First-principles data

When GaSiSbTe (P-6m2, no. 187) is calculated with vdW-DF3-opt2, the density is 4.89 g/cm³ and the energy above competing phases is 87 meV/atom.
We ran DFT-r2SCAN on Na2LiMg2In3 (P-4m2) and found that its volume is 22.7 Å³/atom.
When Ir3Ga3Ge4 (Im-3m, no. 229) is calculated with r2SCAN, from the optical spectrum, the plasma energy of the free electrons is 3.43 eV.
When WPt (Pmma, no. 51) is calculated with r2SCAN+rVV10, the formation energy is -0.25 eV/atom.
When Ag2CuO4 (Pc, no. 7) is calculated with r2SCAN+U, the net magnetic moment is 0.00 μB/atom.
When FeMo3S4 (P-1, no. 2) is calculated with DFT-HSE06, the calculated band gap is 1.23 eV.
We ran Boltzmann equation in r2SCAN on Zn2GeS4 (I-42m) (temperature: 300) and found that its mean lattice thermal conductivity at 300 K by the Boltzmann equation in r2SCAN is 12.42 W/(m K), its lattice thermal conductivity in r2SCAN at 300 K in the worst direction is 10.3 W/(m K), its ratio of the best direction's lattice thermal conductivity to the worst's at 300 K by the Boltzmann equation in r2SCAN is 1.62, its mean width of the phonons, as a share of their frequency, at 300 K by the Boltzmann equation in r2SCAN is 1.40 % and its share of the lattice thermal conductivity that is tunnelling between modes at 300 K by the Boltzmann equation in r2SCAN is 1.00 %.
When CdBi3 (Im-3m, no. 229) is calculated with r2SCAN+rVV10, the calculated band gap is 0.00 eV.
We ran r2SCAN+U on CoRh2O4 (P21/m) and found that its formation energy is -0.93 eV/atom.
When a (100)-oriented K2ZnGeS4 surface (C2/c, no. 15) is calculated with DFT-r2SCAN, the surface energy is 0.13 J/m2.
When CuBe4 (I4/m, no. 87) (spin-orbit: if heavy) is calculated with DFT-r2SCAN, the resistivity at 300 K of a square wire 8 nm wide in r2SCAN, with any correction for spin-orbit coupling is 14.4 μΩ cm.
We ran rev-vdW-DF2 on HgI2Cl (P1, no. 1) and found that its calculated band gap is 1.66 eV.